Calculated properties

Formula	Symmetry	Case	Theory	Remark	Calculated minimum direct band gap [eV]	experiment
Ba2NF	R-3m	at 2 GPa	evGW0@r²SCAN	-	1.919	-
tetragonal Ga₇NP₆	I4̄m2, #119	-	evGW0@r²SCAN	-	1.744	-
tetragonal LiCu₂BiS₄	I4̄2m, #121	-	HSE06	doubtful	0.251	-
Sn2O3	P21/c	on the lattice of Pb2O3	TASK	-	2.290	-
LaLuO3	P-6m2	-	DD-r²SCANH+SOC	-	4.803	LaLuO3 (perovskite, Pnma): optical gap = 5.6 eV
Au3VTe4	P-43m	on the lattice of Ag3VTe4	HSE06	-	1.254	-
monoclinic SrAg₂SiSTe₃	Cm, #8	-	HSE06	-	1.936	-
Ag2ZrF6	P-31m	-	GW (G0W0@r²SCAN)	-	5.567	-